DFT results

r2SCAN predicts that the (101) face of Ti5RhSb2 (I4/mcm, tetragonal) (top layer a half-occupied layer of TiRh, then Ti) has an outer atoms move out from slab middle (Ti) of -0.29 Å and an outer atoms move out from slab middle (Rh) of 0.00 Å.
r2SCAN predicts that the (0001) face of La5Ti4O15 (P-3c1, trigonal) (top layer La, then 3 O) has an outer atoms move out from slab middle (La) of -0.31 Å.
r2SCAN gives the (11-20) face of 10H-ZnS (P63mc, hexagonal) (top layer ZnS, then ZnS) an outer atoms move out from slab middle (Zn) of -0.44 Å and an outer atoms move out from slab middle (S) of 0.12 Å.
r2SCAN predicts that the (011) surface of Cs2Li3GaO4 (Ibam) (ending in Li over O) has an outer atoms move out from slab middle (Li) of -0.18 Å.
r2SCAN gives the (1-10) face of InAsO4·H2O (P-1, triclinic) (top layer H (out of H2O), then OH (out of H2O) and O) an outer atoms move out from slab middle (H) of -0.01 Å.
r2SCAN predicts that the (100) face of CuSbSe (Pnma, orthorhombic) (top layer CuSe, then Sb) has an outer atoms move out from slab middle (Se) of 0.05 Å and an outer atoms move out from slab middle (Cu) of -0.49 Å.
r2SCAN predicts that the (100) face of melilite-type Ca2BeSi2O7 (top layer CaO, then SiO) has an outer atoms move out from slab middle (O) of 0.18 Å and an outer atoms move out from slab middle (Ca) of -0.07 Å.
r2SCAN gives the (0001) surface of Zr2N2Se (P63/mmc) (ending in half a plane of Se over Zr) an outer atoms move out from slab middle (Se) of -0.14 Å.
r²SCAN+rVV10 predicts that the (110) face of C12H8MnN4S2 (C2/c, monoclinic) (top layer 2 H (out of C3H2NS), then 2 C, C2H2, CNS, H, H, CH, C3NS (out of C3H2NS) and C) has an outer atoms move out from slab middle (H) of -0.42 Å.
r2SCAN gives the (100) face of TiNbC2 (P4/mmm, tetragonal) (top layer a half-occupied layer of NbC, then TiC) an outer atoms move out from slab middle (Nb) of -0.24 Å and an outer atoms move out from slab middle (C) of -0.13 Å.
r2SCAN gives the (01-12) face of ZnIrF6 (R-3, rhombohedral) (top layer F, then 2 F) an outer atoms move out from slab middle (F) of 0.07 Å.
r2SCAN predicts that the (10-11) face of Chevrel-phase TbMo6S8 (top layer a half-occupied layer of Tb, then S) has an outer atoms move out from slab middle (Tb) of -1.72 Å.
r2SCAN predicts that the (100) face of BaNb8O14 (Pbam, orthorhombic) (top layer 3 O, then O) has an outer atoms move out from slab middle (O) of -0.19 Å.
r2SCAN gives the (110) surface of Sc5Te2 (Cmcm) (ending in Sc over Sc, Te, Sc and Sc) an outer atoms move out from slab middle (Sc) of 0.26 Å.
r2SCAN gives the (10-11) surface of Ti5C4N (R-3m) (ending in half a plane of N over Ti) an outer atoms move out from slab middle (N) of -0.23 Å.
r2SCAN gives the (010) face of Y3Rh2Si3 (Cmcm, orthorhombic) (top layer 2 Y, then 2 Si) an outer atoms move out from slab middle (Y) of -0.01 Å.